First-principles data

LC-ωPBE-D3(BJ)/SMD//B3LYP-D4 run on aqueous cleavage of the Si-Si bond of Si(SiH3)(CH3)(OH)-SiH3 (a cluster model of silicon with carbon) by HF2⁻, associative pathway, 3 additional explicit waters, etchant concentration 1 mol/L (remark: this method missed its lab check) finished: Gibbs energy of the reactant complex relative to the separated reactants (25 °C) = 22.4 kJ/mol, Gibbs energy of the first transition state relative to the separated reactants (Si-F forms, 25 °C) = 67.4 kJ/mol, Gibbs energy of the first intermediate relative to the separated reactants (adduct, 25 °C) = 53.6 kJ/mol, Gibbs energy of the second transition state relative to the separated reactants (Si-Si breaks, 25 °C) = 87.0 kJ/mol, Gibbs energy of the second intermediate relative to the separated reactants (with the bond broken and a new group on the center, 25 °C) = 69.0 kJ/mol, Gibbs energy of the third transition state relative to the separated reactants (3 H transfers, 25 °C) = 71.6 kJ/mol
PBE0-D3(BJ)/SMD//B3LYP-D4 run on aqueous cleavage of the Si-C bond of Si(OH)3-CH2SiH3 (a cluster model of SiC or SiCO) by OH⁻ with N(CH3)4⁺, associative mechanism, 3 additional explicit waters, preformed etchant complex at 1 mol/L (remark: this method missed its lab check) finished: Gibbs energy of the reactant complex relative to the separated reactants (25 °C) = -17.9 kJ/mol, Gibbs energy of the first transition state relative to the separated reactants (Si-O forms, 25 °C) = 49.8 kJ/mol, Gibbs energy of the intermediate relative to the separated reactants (adduct, 25 °C) = 27.3 kJ/mol, Gibbs energy of the second transition state relative to the separated reactants (Si-C breaks and H transfer, 25 °C) = 91.2 kJ/mol, Gibbs energy of the product complex relative to the separated reactants (25 °C) = -91.5 kJ/mol
ωB97M-V/SMD//B3LYP-D4 run on aqueous-phase H2O2 oxidation of the Si-Si bond in a Si(GeH3)2(OH)-SiH3 cluster representing SiGe, 1 M etchant, +3 explicit H2O, multi-step oxidation (remark: this method missed its lab check) finished: Gibbs energy of the reactant complex relative to the separated reactants (25 °C) = 22.3 kJ/mol, Gibbs energy of the intermediate relative to the separated reactants (adduct, 25 °C) = 78.1 kJ/mol, Gibbs energy of the second transition state relative to the separated reactants (Si-O forms, Si-Si breaks, O-O breaks and H transfer, 25 °C) = 113.4 kJ/mol, Gibbs energy of the product complex relative to the separated reactants (25 °C) = -500.6 kJ/mol
ωB97M-V/C-PCM//B3LYP-D4 run on Si-Si bond breaking by HO2⁻ in water via the O-O-preserving pathway for silicon modeled as a SiH2(SiH3)-SiH3 cluster, associative pathway, 3 additional explicit waters, etchant concentration 1 mol/L (remark: this method missed its lab check) finished: Gibbs energy of the reactant complex relative to the separated reactants (25 °C) = 22.3 kJ/mol, Gibbs energy of the first transition state relative to the separated reactants (Si-O forms, 25 °C) = 24.6 kJ/mol, Gibbs energy of the first intermediate relative to the separated reactants (adduct, 25 °C) = 13.6 kJ/mol, Gibbs energy of the second intermediate relative to the separated reactants (with the bond broken and a new group on the center, 25 °C) = 44.3 kJ/mol, Gibbs energy of the product complex relative to the separated reactants (25 °C) = -66.2 kJ/mol
ωB97M-V/SMD//B3LYP-D4 run on Si-Si bond oxidation by peracetic acid in water (Si cluster model Si(SiH3)3-SiH3), one-step oxidation pathway at c_etchant = 1 M, model with 3 additional explicit H₂O (remark: this method missed its lab check) finished: Gibbs energy of the reactant complex relative to the separated reactants (25 °C) = 23.0 kJ/mol, Gibbs energy of the transition state relative to the separated reactants (2 Si-O bonds form, Si-Si breaks, O-O breaks and 3 H transfers, 25 °C) = 108.0 kJ/mol, Gibbs energy of the product complex relative to the separated reactants (25 °C) = -445.6 kJ/mol
LC-ωPBE-D3(BJ)/SMD//B3LYP-D4 run on aqueous cleavage of the Si-Si bond of Si(SiH3)(NH2)(OH)-SiH3 (a cluster model of silicon with nitrogen) by water, +3 explicit H2O, pure H2O, associative (remark: this method missed its lab check) finished: Gibbs energy of the reactant complex relative to the separated reactants (25 °C) = 16.0 kJ/mol, Gibbs energy of the first transition state relative to the separated reactants (Si-O forms and 2 H transfers, 25 °C) = 66.7 kJ/mol, Gibbs energy of the intermediate relative to the separated reactants (adduct, 25 °C) = 1.5 kJ/mol, Gibbs energy of the second transition state relative to the separated reactants (Si-Si breaks and H transfer, 25 °C) = 63.2 kJ/mol, Gibbs energy of the product complex relative to the separated reactants (25 °C) = -97.9 kJ/mol
LC-ωPBE-D3(BJ)/SMD//B3LYP-D4 run on aqueous reaction Si(OH)3-OH + H2SO4 (Si-O bond cleavage), associative mechanism, 3 additional explicit waters, preformed etchant complex at 1 mol/L (remark: this method missed its lab check) finished: Gibbs energy of the reactant complex relative to the separated reactants (25 °C) = 15.6 kJ/mol, Gibbs energy of the first transition state relative to the separated reactants (Si-O forms and 2 H transfers, 25 °C) = 52.8 kJ/mol, Gibbs energy of the first intermediate relative to the separated reactants (adduct, 25 °C) = 44.0 kJ/mol, Gibbs energy of the second intermediate relative to the separated reactants (adduct, 25 °C) = 45.3 kJ/mol, Gibbs energy of the second transition state relative to the separated reactants (Si-O breaks, 25 °C) = 50.7 kJ/mol, Gibbs energy of the product complex relative to the separated reactants (25 °C) = 21.7 kJ/mol
ωB97M-V/C-PCM//B3LYP-D4 run on Si-Si bond scission by OH⁻(aq) in Si(OSiH3)(SiH3)2-SiH3 (a molecular model of Si under native oxide), associative pathway, 3 additional explicit waters, etchant concentration 1 mol/L (remark: this method missed its lab check) finished: Gibbs energy of the reactant complex relative to the separated reactants (25 °C) = 41.3 kJ/mol, Gibbs energy of the first intermediate relative to the separated reactants (adduct, 25 °C) = 7.9 kJ/mol, Gibbs energy of the second transition state relative to the separated reactants (Si-Si breaks, 25 °C) = 28.8 kJ/mol, Gibbs energy of the second intermediate relative to the separated reactants (with the bond broken and a new group on the center, 25 °C) = 2.7 kJ/mol, Gibbs energy of the product complex relative to the separated reactants (25 °C) = -104.3 kJ/mol
ωB97M-V/SMD//B3LYP-D4 run on the aqueous oxidation of the Si-H bond of Si(OSiH3)3-H (a cluster model of silicon's native oxide) by peracetic acid, 3 further explicit waters, etchant at 1 mol/L, multistep oxidation (remark: this method missed its lab check) finished: Gibbs energy of the reactant complex relative to the separated reactants (25 °C) = 26.9 kJ/mol, Gibbs energy of the intermediate relative to the separated reactants (adduct, 25 °C) = 73.1 kJ/mol, Gibbs energy of the second transition state relative to the separated reactants (H-O forms, Si-H breaks, O-O breaks and H transfer, 25 °C) = 111.4 kJ/mol, Gibbs energy of the product complex relative to the separated reactants (25 °C) = -431.6 kJ/mol
r2SCAN-D4/SMD//B3LYP-D4 run on aqueous-phase Ge–O bond scission by HF + H3O⁺ in the GeO2 model cluster Ge(OH)3-OGe(OH)3, associative mechanism, 3 additional explicit waters, preformed etchant complex at 1 mol/L (remark: this method missed its lab check) finished: Gibbs energy of the reactant complex relative to the separated reactants (25 °C) = 13.3 kJ/mol, Gibbs energy of the first transition state relative to the separated reactants (Ge-F forms, 25 °C) = 25.8 kJ/mol, Gibbs energy of the first intermediate relative to the separated reactants (adduct, 25 °C) = 6.9 kJ/mol, Gibbs energy of the second intermediate relative to the separated reactants (adduct, 25 °C) = 3.4 kJ/mol, Gibbs energy of the third transition state relative to the separated reactants (Ge-O breaks, 25 °C) = 19.8 kJ/mol, Gibbs energy of the product complex relative to the separated reactants (25 °C) = 14.6 kJ/mol
LC-ωPBE-D3(BJ)/SMD//B3LYP-D4 run on HF-mediated Si–O bond scission in the SiO2 model cluster Si(OSiH3)F2-OSiH3 in water, associative pathway, 3 additional explicit waters, etchant concentration 1 mol/L (remark: this method missed its lab check) finished: Gibbs energy of the reactant complex relative to the separated reactants (25 °C) = 26.5 kJ/mol, Gibbs energy of the first transition state relative to the separated reactants (Si-F forms and 2 H transfers, 25 °C) = 43.8 kJ/mol, Gibbs energy of the first intermediate relative to the separated reactants (adduct, 25 °C) = 22.6 kJ/mol, Gibbs energy of the second intermediate relative to the separated reactants (adduct, 25 °C) = 37.2 kJ/mol, Gibbs energy of the third transition state relative to the separated reactants (Si-O breaks, 25 °C) = 49.0 kJ/mol, Gibbs energy of the product complex relative to the separated reactants (25 °C) = 29.7 kJ/mol
r2SCAN-D4/SMD//B3LYP-D4 run on the aqueous oxidation of the In-P bond of In(OH)2(H2O)-PH2 (a cluster model of InP) by H2O2, 3 further explicit waters, etchant at 1 mol/L, multistep oxidation (remark: this method missed its lab check; includes the metal's uptake of water; the metal may hold too few waters) finished: Gibbs energy of the reactant complex relative to the separated reactants (25 °C) = -30.5 kJ/mol, Gibbs energy of the first transition state relative to the separated reactants (P-O forms, O-O breaks and 2 H transfers, 25 °C) = 48.5 kJ/mol, Gibbs energy of the first intermediate relative to the separated reactants (with the bond whole and no new group other than water on the metal after the oxidant has split, 25 °C) = -307.6 kJ/mol, Gibbs energy of the second intermediate relative to the separated reactants (with the bond whole and no new group other than water on the metal after the oxidant has split, 25 °C) = -337.2 kJ/mol, Gibbs energy of the third transition state relative to the separated reactants (In-O forms, 25 °C) = -318.8 kJ/mol, Gibbs energy of the third intermediate relative to the separated reactants (with the bond whole and a new group other than water on the metal after the oxidant has split, 25 °C) = -337.8 kJ/mol